{"compound": "U3Si2C2", "space_group": "I4/mmm, No. 139", "method": "GGA-PBEsol", "density of states within about 0.2 eV of the Fermi energy [states/eV per atom]": 1.556, "spin polarisation of the electronic states near the Fermi level [%]": 55.73, "highest spin moment of any atom [μB]": 1.238}
{"compound": "RhSbS", "space_group": "Pmn21, No. 31", "method": "revTPSS", "density of states within about 0.2 eV of the Fermi energy [states/eV per atom]": 0.036}
{"compound": "InAg2CuLa4", "space_group": "R-3m, No. 166", "method": "PET-MAD-S 1.6 (machine-learned potential)", "atomic volume [Å3/atom]": 27.1}
{"compound": "GaPtCr", "space_group": "P3m1, No. 156", "method": "GGA-PBEsol", "remark": "doubtful", "formation energy [eV/atom]": -0.24}